Calculated properties

r2SCAN gives potassium-doped Cu2O with a dopant concentration of 10^20.2 cm⁻³, annealed at 400 °C after growth at 950 °C, an anion share of 0 and a hydrogen partial pressure of 10^−1 bar (remark: hydrogen from H2 or its compound with the anion, whichever gives it the lower chemical potential) an acceptor binding energy of 0.145 eV.